| Crystal | Symmetry | Case | Theory | Remark | Result |
|---|---|---|---|---|---|
| Ba2IrO4 | I4/mmm | - | LDA | - | electronic density of states near the Fermi level (within about 0.2 eV) 0.547 states/eV per atom |
| černýite (copper cadmium tin sulfide) | - | Te-on-Cu substitution, 1 in 8 | N12-SX | doubtful | M_tot per cell 0.001 Bohr magnetons; largest atomic spin magnetic moment 0.002 Bohr magnetons |
| MgFe₄Sn₆ | I4̄2m | (0 0 1) slab, 9.5 Å film | optB88-vdW | - | electronic density of states near the Fermi level (within about 0.2 eV) 0.831 states/eV per atom; largest atomic spin magnetic moment 2.343 Bohr magnetons |
| GaAl2N3 | P4/nmm | neutral Ga vacancy, 48-atom cell, from the pure elements | SevenNet-l3i5 (machine-learned potential) | - | energy of formation 3.08 eV |
| KZnP | - | (11-20) film, about 8 Å thick, with Rb for the outermost K | N12-SX | - | valence band maximum below the vacuum level 3.70 eV |
| 2H-BaNiO3 | P63/mmc | Ta substituting for Ni, 1 in 6 | HSE06 | - | computed largest gap near E_F 1.288 eV; computed HOMO-LUMO energy gap ΔE_HL 1.075 eV; M_tot per cell 1 Bohr magnetons; largest atomic spin magnetic moment 0.437 Bohr magnetons |
| Zr₄NiCu | P4/mcc | (1 0 1) slab, 8.0 Å film | r2SCAN | - | average nearest-neighbor distance ⟨d_NN⟩ 2.636 Å; film thickness measured between the outermost atomic centers 6.620 Å; shortest interatomic contact 2.504 Å |
| CoNi₂Zn | I4/mmm | (1 0 0) slab, 3.5 Å film | HSE06 | doubtful: the cells may be in different spin or electronic states, so their differences needn't come from the stated change | electronic density of states near the Fermi level (within about 0.2 eV) 0.177 states/eV per atom; near-E_F spin polarization 45.46 %; largest atomic spin magnetic moment 2.240 Bohr magnetons |
| α-molybdenum diboride | P6/mmm | - | HSE06 | - | electronic density of states near the Fermi level (within about 0.4 eV) 0.405 states/eV per atom |
| Ru₆Pt | C2/m | (1 0 0) slab, 13.3 Å film | PBEsol | - | surface energy σ 3.05 J m⁻² |
| Hf₃Ag₂ | I4/mmm | - | PBEsol | - | electronic density of states near the Fermi level (within about 0.4 eV) 0.845 states/eV per atom |
| K₂NaMnCl₆ | I4/m | neutral Cl monovacancy (2-fold site), 30-atom cell | r2SCAN | - | average nearest-neighbor outward relaxation at the defect site 0.270 Å; max. displacement of host atoms 0.279 Å |
| Ti3Co2Ga3 | P31m | neutral Co vacancy, 24-atom cell | HSE06 | - | electronic density of states near the Fermi level (within about 0.4 eV) 0.371 states/eV per atom |
| strontium carbonate | Imm2 | neutral O monovacancy (4-fold site), 30-atom cell, from the pure elements | r2SCAN+D4 | - | energy of formation 4.84 eV |
| Hf2Ta3WSn2 | Pm | - | r2SCAN | - | electronic density of states near the Fermi level (within about 0.4 eV) 0.630 states/eV per atom |
| HfPd2Cu | P4/mmm | - | r2SCAN | - | a-axis length 3.347 Å; lattice parameter c 5.584 Å |
| Sc₄Pt₂AgZn | R3̄m | - | HSE06 | doubtful: it includes the strain energy of another functional's geometry | heat of formation -0.90 eV atom⁻¹ |
| TaNb₂WSe₈ | Imm2 | neutral W on the Nb site, 24-atom cell | r2SCAN | doubtful: the cell's symmetry or starting geometry may have kept it from a lower structure | electronic density of states near the Fermi level (within about 0.4 eV) 0.489 states/eV per atom |
| BaRuIrAs2 | - | (100) film, about 8 Å thick, with Rh for the outermost Ru | HSEsol | - | electronic density of states near the Fermi level (within about 0.2 eV) 0.420 states/eV per atom |
| Ba₂UMnO₆ | Fm3̄m | W-on-U substitution, 1 in 4 | HSE06 | - | computed HOMO-LUMO energy gap ΔE_HL 1.440 eV; M_tot per cell 20 Bohr magnetons; largest atomic spin magnetic moment 4.078 Bohr magnetons |
| Sr2Pd | I4/mcm | (100) surface, 14.9 Å film | r2SCAN+D3(BJ)-ATM | - | work function φ 2.40 eV |
| BeAg₂SiTe₄ | I4̄ | - | LDA | - | strong-absorption edge at α = 10 × 10⁴ cm⁻¹ 1.596 eV; 589 nm reflectivity 33.25 %; n at 589 nm 3.338; imaginary refractive index (589 nm) 1.088; n at 193 nm 1.464; imaginary refractive index (193 nm) 2.105 |
| Sr₂Pt₄AlGe₃ | P4̄m2 | neutral Pt monovacancy (site 1 of 3), 30-atom cell | r2SCAN | - | electronic density of states near the Fermi level (within about 0.4 eV) 0.470 states/eV per atom |
| In₆Ga | C2/m | neutral Ga monovacancy, 28-atom cell | PBEsol | - | electronic density of states near the Fermi level (within about 0.4 eV) 0.486 states/eV per atom |
| CaRu₂C₂ | I4/mmm | - | HISS+SOC | - | computed band-gap energy 0.00 eV |
| Pb₄Sn₃Se₂Te₅ | Cm | neutral Te monovacancy (site 5 of 5), 42-atom cell, from the pure elements | r2SCAN | doubtful: it includes the strain energy of another functional's geometry | energy of formation 2.16 eV |
| CaBi2F8 | I4/mmm | - | r2SCAN+SOC | - | computed min. direct gap 3.893 eV |
| SrCaSi₄ | I4̄m2 | (1 0 0) slab, 8.6 Å film | MACE-MPA-0 (machine-learned potential) | - | surface energy σ 0.73 J m⁻² |
| RhCo₄Ga₅ | P4/mmm | (1 1 0) slab, 8.2 Å film | HSE06 | - | electronic density of states near the Fermi level (within about 0.2 eV) 0.202 states/eV per atom; near-E_F spin polarization 4.06 %; largest atomic spin magnetic moment 1.804 Bohr magnetons |
| Cr2Ir | Fd-3m | Cu substituting for Cr, 1 in 16 | MS-B86bl | - | substitutional energy 1.19 eV |
| YScO4 | Cm | - | r2SCAN | - | heat of formation -3.17 eV atom⁻¹ |
| LiCu₂Si | Fm3̄m | (1 1 0) slab, 6.0 Å film | r2SCAN | - | average nearest-neighbor distance ⟨d_NN⟩ 2.403 Å; film thickness measured between the outermost atomic centers 4.935 Å; shortest interatomic contact 2.310 Å |